1. TaNb₂CN₂ [P3m1], B_C (site 1 of 2), 1 in 8: hybrid DFT (HSE06) density of electronic states g(E) within roughly 0.4 eV on either side of the Fermi level 0.243 states/eV per atom
2. Ca₂Pd₄Ga₃Sn [P4̄m2], V_Ga⁰ (4-fold site), 30-atom cell, from the pure elements: DFT (PBEsol) formation energy 1.46 eV
3. Ba₂ZnIn [Fm3̄m], (110) slab, 5.8 Å film: DFT (PBEsol) γ_surf 0.48 J m⁻²
4. ZrCuSi [Pnma], Zn_Cu, 1 in 8: hybrid DFT (HSE06) density of electronic states g(E) within roughly 0.4 eV on either side of the Fermi level 0.314 states/eV per atom